DFT results

Formula  Case  Theory  Remark  Calculated doping-induced change in the separation of the host-like conduction and valence band edges [eV]
GaAs:Cd (F-43m, [Cd] = 1.4×10²¹ cm⁻³, 6.25% of the Ga sublattice)  neutral dopants on a regular lattice, r2SCAN cell of the dopant-free crystal, SOC off  LAK on r²SCAN geometries  the same calculation in HSE06 missed its lab check  -0.070